Simulation summary

Crystal	System	Method	Remark	Result
amorphous phase of Na2Si2O5	reaction Si-O + HF → Si-F + H-O of one molecule with one Si-O bond, at one 1.58 Å bond picked for a low product, with the attacked Si bonded to 4 O, and the leaving O to 1 Si and 3 Na at angles of 98°, 104° and 114° to the bond, in the product	r2SCAN+rVV10	a learned potential made the glass; other bonds change too; the molecule splits at another bond first; the attacked bond doesn't fully break	Si–O distance for the scissile bond (attacked to departing atom) 1.67 Å; distance of the molecule's fluorine atom from the attacked silicon atom 1.83 Å; distance between the F of the molecule and the transferred H 3.15 Å; distance of the transferred hydrogen atom from the leaving oxygen atom 1.01 Å
amorphous Zn2SiO4	reaction Si-O + NH3 → Si-NH2 + H-O of one molecule with one Si-O bond, at one 1.61 Å bond picked as typical, with the attacked Si bonded to 4 O, and the leaving O to 1 Si and 2 Zn at angles of 108° and 143° to the bond, in the product	r2SCAN+rVV10	a learned potential made the glass; other bonds change too; the attacked bond doesn't fully break	Si–O distance for the scissile bond (attacked to departing atom) 1.86 Å; distance of the molecule's nitrogen atom from the attacked silicon atom 1.86 Å; distance between the N of the molecule and the transferred H 2.18 Å; distance of the transferred hydrogen atom from the leaving oxygen atom 0.98 Å
amorphous phase of La2Si2O7	reaction Si-O + H2S → Si-SH + H-O of one molecule with one Si-O bond, in the product state after cleavage of one typical Si–O bond (length 1.66 Å, Si–O–Si angle 118°, Si center bound to 4 O, departing O to 2 Si)	r2SCAN+rVV10	a learned potential made the glass; other bonds change too	Si–O distance for the scissile bond (attacked to departing atom) 3.73 Å; distance of the molecule's sulfur atom from the attacked silicon atom 2.17 Å; distance between the S of the molecule and the transferred H 1.97 Å; distance of the transferred hydrogen atom from the leaving oxygen atom 0.99 Å
amorphous CaMgSi2O6	reaction Si-O + HF → Si-F + H-O of one molecule with one Si-O bond, at one 1.6 Å bond picked for a low transition state, with the attacked Si bonded to 4 O, and the leaving O to 1 Si and 2 Ca at angles of 94° and 134° to the bond, at the transition state	r2SCAN+rVV10	a learned potential made the glass; other bonds change too; the attacked bond doesn't fully break	Si–O distance for the scissile bond (attacked to departing atom) 1.67 Å; distance of the molecule's fluorine atom from the attacked silicon atom 2.42 Å; distance between the F of the molecule and the transferred H 1.79 Å; distance of the transferred hydrogen atom from the leaving oxygen atom 1.01 Å
organosilicate glass (SiCOH) with CH3/Si = 1/3 (Si30C10O55H30 model)	reaction Si-O + H2S → Si-SH + H-O of one molecule with one Si-O bond, in the product state after cleavage of one typical Si–O bond (length 1.6 Å, Si–O–Si angle 145°, Si center bound to 4 O, departing O to 2 Si)	r2SCAN+rVV10	the glass is a bond-switching model	Si–O distance for the scissile bond (attacked to departing atom) 3.46 Å; distance of the molecule's sulfur atom from the attacked silicon atom 2.10 Å; distance between the S of the molecule and the transferred H 2.97 Å; distance of the transferred hydrogen atom from the leaving oxygen atom 0.97 Å
fluorosilicate glass (SiOF) with 7 atomic percent fluorine (model composition Si36F8O68)	reaction Si-O + H2S → Si-SH + H-O of one molecule with one Si-O bond, transition-state structure at one low-product-energy Si–O bond of 1.63 Å, attacked Si with 4 O neighbours, leaving O with 2 Si neighbours, bond angle 128° to it at the leaving O	r2SCAN+rVV10	the glass is a bond-switching model	Si–O distance for the scissile bond (attacked to departing atom) 1.81 Å; distance of the molecule's sulfur atom from the attacked silicon atom 2.26 Å; distance between the S of the molecule and the transferred H 2.46 Å; distance of the transferred hydrogen atom from the leaving oxygen atom 0.99 Å
amorphous SiO2 network averaging 1/6 OH group per Si atom (model stoichiometry Si36O75H6)	reaction Si-O + HBr → Si-Br + H-O of one molecule with one Si-O bond, at a single Si–O bond (length 1.61 Å) picked for a low-lying product, the Si attacked having 4 O bonded and the O leaving having 2 Si, angled 141° to the bond, product structure	r2SCAN+rVV10	the glass is a bond-switching model	Si–O distance for the scissile bond (attacked to departing atom) 3.16 Å; distance of the molecule's bromine atom from the attacked silicon atom 2.20 Å; distance between the Br of the molecule and the transferred H 3.18 Å; distance of the transferred hydrogen atom from the leaving oxygen atom 0.97 Å
amorphous Al2SiO5	reaction Si-O + HCl → Si-Cl + H-O of one molecule with one Si-O bond, at one 1.61 Å bond picked as typical, with the attacked Si bonded to 4 O, and the leaving O to 2 Si at an angle of 144° to the bond, with the molecule beside it, before it reacts	r2SCAN+rVV10	a learned potential made the glass; other bonds change too	Si–O distance for the scissile bond (attacked to departing atom) 1.62 Å; distance of the molecule's chlorine atom from the attacked silicon atom 4.05 Å; distance between the Cl of the molecule and the transferred H 1.60 Å; distance of the transferred hydrogen atom from the leaving oxygen atom 5.07 Å
porous OSG (SiCOH) with CH3/Si = 2/3 (Si27C18O45H54 cell)	reaction Si-O + H2S → Si-SH + H-O of one molecule with one Si-O bond, product structure, for one Si–O bond (1.63 Å, Si–O–Si angle 144°) chosen for a low-lying TS, with 3 O and 1 C around the attacked Si and 2 Si around the leaving O	r2SCAN+rVV10	the glass is a bond-switching model	Si–O distance for the scissile bond (attacked to departing atom) 3.83 Å; distance of the molecule's sulfur atom from the attacked silicon atom 2.16 Å; distance between the S of the molecule and the transferred H 2.29 Å; distance of the transferred hydrogen atom from the leaving oxygen atom 0.97 Å